DFT results

Calculations on O 1s in SrGd2O4 (Pnma) (reference: IrO2, in space group 136) with DFT (r2SCAN) yield a binding energy from the valence band top of 527.49 eV, a binding energy shift of -2.51 eV, an initial state part of the shift of -3.89 eV and a screening part of the shift of 1.39 eV.
Calculations on the Mg 2p3/2 core level of corundum-type Mg4Ta2O9 (P-3c1) with hybrid DFT (HSE06) yield a binding energy from the valence band top of 46.64 eV.
With hybrid DFT (HSE06), we obtain for the As 3d5/2 core level of In4As3P (P-43m) a binding energy from the valence band top of 39.71 eV.
With hybrid DFT (HSE06), we obtain for P 2p3/2 in Sr3P2F (C2/c) a binding energy from the valence band top of 126.99 eV.